According to optB86b-vdW on r²SCAN geometries, dissolved W in TiSi2 (space group Cmcm) (rich limits set by the pure elements or spontaneous vacancies, ignoring other compounds) (remark: the same calculation in r2SCAN missed its lab check; this route is in doubt) has an equilibrium activation energy of diffusion by Ti vacancies, from its most stable site (Ti-rich) of 8.71 eV and an equilibrium activation energy of diffusion by Ti vacancies, from its most stable site (Si-rich) of 6.11 eV.